Calculated properties

La3AgSn3 [C2/m] by r2SCAN, with the LDA for the positron -> positron bulk lifetime τ$_b$ 216.7 ps
Gd2Mo2O7 [Fd-3m] by r2SCAN, with the LDA for the positron -> positron bulk lifetime τ$_b$ 146.3 ps